Simulation summary

HSE06 gives a neutral missing Al atom (next to 4 As) in Al4PAs3 (Amm2, no. 38) (supercell size: 64 atoms) (remark: doubtful) a total spin magnetic moment of the cell of 3 Bohr magnetons.

LDA predicts that a Cu dopant on a Zn site in a sheet of ZnGa2S4 (1-in-4 replacement) (remark: doubtful: the moment doesn't fit the electron count, so bands are partly filled on this k-mesh) has a total spin magnetic moment of the cell of 0.778 Bohr magnetons and a maximum spin magnetic moment on a single atom of 0.243 Bohr magnetons.

PBE+D3(BJ) gives a Ga dopant on a Sn site in Sn2PtSe6 (P-3m1, no. 164) (1-in-8 replacement) (remark: doubtful) a total spin magnetic moment of the cell of 0.429 Bohr magnetons and a maximum spin magnetic moment on a single atom of 0.023 Bohr magnetons.

r²SCAN predicts that a Bi dopant on a Sn site (site 3 of 3) in Sn3SSe5 (P3m1, no. 156) (1-in-12 replacement) (remark: doubtful: the moment doesn't fit the electron count, so bands are partly filled on this k-mesh) has a total spin magnetic moment of the cell of 0.556 Bohr magnetons and a maximum spin magnetic moment on a single atom of 0.044 Bohr magnetons.

PBE gives Ga substituting for C in Cs2PdC2 (P-3m1) (1 in 12) a total spin magnetic moment of the cell of 1 Bohr magnetons and a maximum spin magnetic moment on a single atom of 0.269 Bohr magnetons.

PBEsol gives a Mo dopant on a Ta site in TaNbCo4 (F-43m, no. 216) (1-in-4 replacement) (remark: doubtful) a total spin magnetic moment of the cell of 2.697 Bohr magnetons and a maximum spin magnetic moment on a single atom of 0.205 Bohr magnetons.

r²SCAN gives a Pb dopant on an In site in In4Sb3As (P-43m, no. 215) (1-in-16 replacement) (remark: doubtful) a total spin magnetic moment of the cell of 0.250 Bohr magnetons and a maximum spin magnetic moment on a single atom of 0.035 Bohr magnetons.

PBE gives a neutral Sc-on-Sr antisite in Sr2ScVO6 (I4/m, no. 87) (supercell size: 30 atoms) a total spin magnetic moment of the cell of 1 Bohr magnetons and a maximum spin magnetic moment on a single atom of 0.435 Bohr magnetons.